MgCdGe₂P₄ (I-4); AMSET without the carriers' screening of phonons (r2SCAN's bands fitted to HSE06's, with spin-orbit coupling); μn from AMSET at 900 K and 10¹⁹ electrons/cm³: 39 cm²/Vs
Sr₅Nb₅O₁₇ (Pnnm); r2SCAN; net magnetization: 0.0 μB per atom